Computed values

Compound	Space group	Theory	Result
La2AgCu	No. 26	MACE-MPA-0 (machine-learned potential)	lowest Γ-point phonon frequency excluding acoustic modes (imaginary reported as negative) 41.36 1/cm
Fe4Te3SeS4	No. 8	mBEEF	volume 16.9 Å³/atom